Simulation summary

Ti4AgIn3 [I4/mmm]
functional: r²SCAN
average volume of titanium atoms by Bader partitioning: 13.6 Å³
average volume of silver atoms by Bader partitioning: 23.1 Å³
average volume of indium atoms by Bader partitioning: 24.2 Å³

Fe2CoPd5 [Pbam]
functional: r²SCAN
average volume of iron atoms by Bader partitioning: 10.7 Å³
average volume of cobalt atoms by Bader partitioning: 11.3 Å³
average volume of palladium atoms by Bader partitioning: 15.7 Å³

alumina [P1]
functional: r²SCAN
average volume of aluminum atoms by Bader partitioning: 3.4 Å³
average volume of oxygen atoms by Bader partitioning: 13.8 Å³

Li3Au [Fm-3m]
functional: r²SCAN
average volume of lithium atoms by Bader partitioning: 3.7 Å³
average volume of gold atoms by Bader partitioning: 50.0 Å³

Sr2Pd2Sn [Fdd2]
functional: r²SCAN
average volume of strontium atoms by Bader partitioning: 20.5 Å³
average volume of palladium atoms by Bader partitioning: 28.2 Å³
average volume of tin atoms by Bader partitioning: 32.3 Å³

Sm2Rh3Ge [R-3m]
functional: r²SCAN
average volume of samarium atoms by Bader partitioning: 17.3 Å³
average volume of rhodium atoms by Bader partitioning: 19.3 Å³
average volume of germanium atoms by Bader partitioning: 16.0 Å³

LaCoRu [Imma]
functional: r²SCAN
average volume of lanthanum atoms by Bader partitioning: 19.9 Å³
average volume of cobalt atoms by Bader partitioning: 15.1 Å³
average volume of ruthenium atoms by Bader partitioning: 19.7 Å³

Rb(H2SO4)(HSO4) [P21/c]
functional: r²SCAN
average volume of rubidium atoms by Bader partitioning: 27.3 Å³
average volume of hydrogen atoms by Bader partitioning: 1.3 Å³
average volume of sulfur atoms by Bader partitioning: 3.7 Å³
average volume of oxygen atoms by Bader partitioning: 17.4 Å³

Ba2Sc2(B2O5)(BO3)2 [C2/c]
functional: r²SCAN
average volume of barium atoms by Bader partitioning: 23.9 Å³
average volume of scandium atoms by Bader partitioning: 8.3 Å³
average volume of boron atoms by Bader partitioning: 1.5 Å³
average volume of oxygen atoms by Bader partitioning: 14.9 Å³

Co4Ga3Ge [R3]
functional: r²SCAN
average volume of cobalt atoms by Bader partitioning: 11.9 Å³
average volume of gallium atoms by Bader partitioning: 12.0 Å³
average volume of germanium atoms by Bader partitioning: 13.7 Å³

Sr2Pb3 [P4/mbm]
functional: r²SCAN
average volume of strontium atoms by Bader partitioning: 22.5 Å³
average volume of lead atoms by Bader partitioning: 43.2 Å³

BiAlSeCl4 [I-4]
functional: r²SCAN+rVV10
average volume of bismuth atoms by Bader partitioning: 23.8 Å³
average volume of aluminum atoms by Bader partitioning: 4.5 Å³
average volume of selenium atoms by Bader partitioning: 32.7 Å³
average volume of chlorine atoms by Bader partitioning: 32.9 Å³

FrAs4O6Cl [P6/mmm]
functional: r²SCAN+rVV10
average volume of francium atoms by Bader partitioning: 39.9 Å³
average volume of arsenic atoms by Bader partitioning: 15.9 Å³
average volume of oxygen atoms by Bader partitioning: 15.4 Å³
average volume of chlorine atoms by Bader partitioning: 32.8 Å³

RuSn6Bi2 [P-62m]
functional: r²SCAN+rVV10
average volume of ruthenium atoms by Bader partitioning: 19.8 Å³
average volume of tin atoms by Bader partitioning: 25.9 Å³
average volume of bismuth atoms by Bader partitioning: 30.9 Å³

Rh2GaAl8 [C2/m]
functional: r²SCAN
average volume of rhodium atoms by Bader partitioning: 33.0 Å³
average volume of gallium atoms by Bader partitioning: 22.4 Å³
average volume of aluminum atoms by Bader partitioning: 9.8 Å³

AgUO2(AsO4) [P-1]
functional: r²SCAN
average volume of silver atoms by Bader partitioning: 20.5 Å³
average volume of uranium atoms by Bader partitioning: 15.0 Å³
average volume of arsenic atoms by Bader partitioning: 7.9 Å³
average volume of oxygen atoms by Bader partitioning: 16.6 Å³